DFT results

At the r²SCAN level, Cu2O (P42/mnm) shows a density of 7.03 g/cm³, a cohesive energy of 3.79 eV/atom and a states at Fermi level of 0.054 per eV per atom. When Cu2O (Pn-3m) is measured, the density is 6.1 g/cm³ and the cohesive energy is 3.77 eV per atom (heats of formation).

At the r²SCAN level, Th₅As₄Te (C2/m) shows a density of 9.41 g/cm³, an energy above competing phases of 9 meV/atom, a cohesive energy of 5.87 eV/atom and a states at Fermi level of 0.66 per eV per atom.